First-principles data

compound & symmetry & theory & result \\
\hline
SrCoCu4 & P-6m2 & DFT (r2SCAN) & net moment 0.2 μB per atom \\
V$_{2}$Sn$_{2}$S$_{5}$Se$_{3}$ & Pm & HLE17 & density of states within about 0.4 eV of the Fermi level 0.502 states/eV per atom; spin polarisation near the Fermi level 59.91 %; largest spin moment on one atom 1.804 μB \\
TiCu3Al8 & C222 & DFT (r2SCAN) & lattice constant a 5.030 Å; lattice constant b 8.920 Å; lattice constant c 8.285 Å; density 4.059 g/cm³; mean distance to the nearest neighbour 2.547 Å; shortest distance from Ti to its first shell of neighbours 2.515 Å \\
BAl2N2As & P3m1 & r²SCAN-L & volume 12 Å³ per atom \\